Simulation summary

Ga2AlInP4 in Amm2 was studied in HSE06 hybrid DFT, where its calculated direct gap E_g,dir equals 2.127 eV.
CsAlS2 in Ama2 was studied in DFT (PBEsol), where its calculated direct gap E_g,dir equals 3.363 eV.
Within DD-PBE0, ordered CdS0.5Te0.5 in Pmn2_1 (at p = 1.5 GPa) is found to have a calculated direct gap E_g,dir of 1.340 eV.
ordered Mg0.5Zn0.5Se in R3m (-3% biaxial strain parallel to (0001)) was studied in HSE06 hybrid DFT, where its calculated direct gap E_g,dir equals 2.808 eV.
Within rVV10, HgCN2 in P2_1/c (-1.5% biaxial strain parallel to (010)) is found to have a calculated direct gap E_g,dir of 1.695 eV.
Within r2SCANh, ZnMg2O3 in P4_2/mmc is found to have a calculated direct gap E_g,dir of 3.357 eV.
Within r2SCAN meta-GGA, MgCaSe2 in R3m is found to have a calculated direct gap E_g,dir of 3.113 eV.
Within r2SCAN meta-GGA, Al2GaP3 in I-4m2 is found to have a calculated direct gap E_g,dir of 2.174 eV.
AlTe in P-3m1 was studied in HSE06+D3, where its calculated direct gap E_g,dir equals 2.318 eV.
AgLi3Cl4 in R3m was studied in DFT (PBEsol), where its calculated direct gap E_g,dir equals 2.628 eV.
Within MS1, Ag2SrS2 in I4/mmm (keeping the BaAg2S2 lattice) is found to have a calculated direct gap E_g,dir of 0.968 eV.
NiPtZr2Ge2 in P-4m2 (keeping the Ti2PtNiGe2 lattice) was studied in HSE06 hybrid DFT, where its calculated direct gap E_g,dir equals 1.151 eV.
Within DFT (PBEsol), Zn2Rb2OSe2 in C2/m (+2% [100] uniaxial strain) is found to have a calculated direct gap E_g,dir of 1.797 eV.
Zn3MgSe3Te in Amm2 (-3% biaxial strain parallel to (001)) was studied in DD-r2SCANH, where its calculated direct gap E_g,dir equals 2.567 eV.
Within HSE06 hybrid DFT, Ca2Ba2P2O in I4/mmm is found to have a calculated direct gap E_g,dir of 1.201 eV.
chalcopyrite InCuSe2 in I-42d was studied in r2SCAN0, where its calculated direct gap E_g,dir equals 1.569 eV. When it is measured, the band gap is 1.0 eV (chalcopyrite, direct).